Calculated properties

Y on Hf's site in a stack of amorphous HfO2 between TiN(001) electrodes with 5.2 more O per nm², 2.8 Å from the electrode's outer plane at interface 1, at a site bonded to 1 N + 7 O, 8.6×10¹³ per cm² by PBEsol (remark: one site in one model) → Bader electrons gained by the electrode from the defect -0.31, net Bader charge of the Y atom 2.17 e